Calculated properties

Crystal; Symmetry; Case; Method; Result
SnSi11; P-4m2, No. 115; +3% equibiaxial strain in (001); PBEsol; "unit-cell edge length a 4.023 angstrom; c 16.15 angstrom; density 2.717 g/cm³; average nearest-neighbor distance 2.407 angstrom; smallest first-neighbour distance of silicon 2.389 angstrom; longest Si–neighbour distance in the first coordination sphere 2.555 angstrom"
InGa3As4; P3m1; -; r2SCAN; volume 24.2 Å³/atom
BaHgPb; C2/m; +3% biaxial strain in the (001) plane; PBEsol; "E_strain 11.77 meV atom⁻¹; average of the two in-plane principal stresses (tension taken as positive) 1.962 GPa"
hexagonal Ta2N; P-31m, No. 162; -; PBEsol; volume 13.1 Å³/atom